First-principles data

We ran detailed balance with unit sticking on RPBE//rev-vdW-DF2 on SiBrI3 adsorbed on the Si-terminated (112) surface of tetragonal WSi2 (remark: the same calculation in rev-vdW-DF2 missed its lab check on binding energies; an adsorbate has partly split; some starts fell apart, so it may be short-lived) and found that its log10 of the desorption rate constant in s⁻¹ (200 °C) is 8.6, its log10 of the desorption rate constant in s⁻¹ (300 °C) is 9.9 and its log10 of the desorption rate constant in s⁻¹ (400 °C) is 10.8.